Calculated properties

* α-cristobalite SiO2(101) with 4.9 single silanols per nm², band of the Si-O stretch of OH bonded to Si and Y (one mode per cell) at the reacting site before the step Y-O-H* + HfCl4 → Y-O-HfCl3* + HCl (earlier: YCp3 binds at O-H and loses Cp as CpH, then H2O replaces the grafted group's Cp with OH, releasing CpH (twice)), 1.6 nm² cell: r2SCAN+rVV10 (remark: such values missed their lab check in r2SCAN+rVV10; one OH had gained or lost an atom beforehand, which the equation doesn't show; noisy force constants) harmonic vibrational frequency 880 1/cm, harmonic freq. (deuterated, H → D) 875 1/cm